Calculated properties

Crystal & Case & Method & Remark & Lower limit of log10 of the uptake rate on Ru(0001) over that on SiOCH (150 °C) & Lower limit of log10 of the uptake rate on Ru(0001) over that on SiOCH (250 °C) & Lower limit of log10 of the uptake rate on Ru(0001) over that on SiOCH (350 °C) & Upper limit of log10 of the uptake rate on Ru(0001) over that on SiOCH (150 °C) & Upper limit of log10 of the uptake rate on Ru(0001) over that on SiOCH (250 °C) & Upper limit of log10 of the uptake rate on Ru(0001) over that on SiOCH (350 °C) \\
\hline
clean Ru(0001) vs. methylated amorphous SiO$_{2}$ as a proxy for SiOCH, with Si-CH$_{3}$ and OH densities of 2.8 and 1.4 nm⁻² & initial uptake of tricarbonyl(1,3-cyclohexadiene)ruthenium after the inhibitor aniline (100 Pa; a layer with a one-molecule gap in each cell wherever it stays), precursor pressure at the surface 10 Pa & transition-state theory on r²SCAN+rVV10 (no better than guessing on published processes) & this method missed its lab check on sticking probabilities; first steps on ideal surfaces, not a film's selectivity; one patch of a glass that a learned potential made; the limits are for a further step that takes 1 s or no time; the slab may have a lower form; this approach missed its lab check on selectivity; uptake on Ru(0001) may be too high; uptake on SiOCH is rough & 14.6 & 13.1 & 12.0 & 15.6 & 15.1 & 13.5 \\